Compound & Symmetry & Method & Remark & Result \\
\hline
cubic LiZrRuAs & F-43m, cubic & HSE06 & - & calculated electronic band gap 1.46 eV \\
monoclinic CuNbO3 & C2/m, monoclinic & PBEsol & without LO-TO splitting & highest optical phonon frequency at Γ 877 1/cm \\
monoclinic CdHgSeTe & Pm, monoclinic & HSE06 & - & average volume per atom 32.3 Å³ per atom \\
Ag2PbI4 & C2/m & PBEsol & - & formation energy -0.53 eV atom⁻¹ \\
cubic Mg7ZnSi4 & P-43m, cubic & PBEsol & - & G_Hill 39.92 GPa; isotropic Young's modulus in the Voigt–Reuss–Hill (VRH) scheme 97.30 GPa; elastic stiffness constant C11 114.5 GPa; elastic stiffness constant C12 29.16 GPa; elastic stiffness constant C44 38.19 GPa; Poisson's ratio (Voigt–Reuss–Hill average) 0.218 \\
orthorhombic W3Ir5 & Amm2, orthorhombic & PBEsol & - & calculated electronic band gap 0.00 eV \\
orthorhombic AgHg2BSe2S2 & Pmn21, orthorhombic & HSE06 & - & calculated electronic band gap 1.21 eV \\
tetragonal LuYRu2Si2 & P4mm, tetragonal & BEEF-vdW & - & average volume per atom 18.9 Å³ per atom \\